Simulation summary

Within HISS, a regular Si-O bond near the interface of nitrided SiO2 on 4H-SiC(11-20) (0.7 Å into the amorphous SiO2 from interface 1, total charge 0, reaction: Si-O + H2 → Si-H + H-O) (remark: one path at one site in one model; not checked against measurements) is found to have an initial-state energy relative to the isolated neutral site and gas-phase H₂ of 0.26 eV, a TS energy referenced to the separated reactants, neutral site and gas-phase H₂ of 2.87 eV and a final-state energy on the reaction path, measured from the unreacted neutral site and isolated H₂ of 2.14 eV.
Within RPBE, regular Ga-O bonding site near the all-amorphous interface of HfO₂ on InGaZnO₄ (1.4 Å into the amorphous InGaZnO4 from interface 2, total charge 0, reaction: among the atoms of Ga-O + H2, a step that breaks Ga-O and H-H and forms Ga-O, In-H, Zn-O and O-H) (remark: one path at one site in one model; not checked against measurements) is found to have an initial-state energy relative to the isolated neutral site and gas-phase H₂ of 2.05 eV and a final-state energy on the reaction path, measured from the unreacted neutral site and isolated H₂ of 1.93 eV.
O vacancy close to the Si(001)/Si₄O₅N₂ interface (0.8 Å into the amorphous Si4O5N2 from interface 1, total charge 0, reaction: among the atoms of Si-Si + H2, a step that breaks H-H and forms Si-H and Si-H) was studied in RPBE (remark: one path at one site in one model; not checked against measurements), where its initial-state energy relative to the isolated neutral site and gas-phase H₂ equals 0.76 eV and its final-state energy on the reaction path, measured from the unreacted neutral site and isolated H₂ equals -1.10 eV.
an O vacancy near the interface of amorphous Al2O3 on bixbyite In2O3(001) (4.8 Å into the bixbyite In2O3 from interface 2, total charge 0, reaction: the O vacancy + H2 → 2 H on its cations) was studied in RPBE (remark: one path at one site in one model; not checked against measurements), where its initial-state energy relative to the isolated neutral site and gas-phase H₂ equals 1.79 eV, its TS energy referenced to the separated reactants, neutral site and gas-phase H₂ equals 2.49 eV and its final-state energy on the reaction path, measured from the unreacted neutral site and isolated H₂ equals 1.29 eV.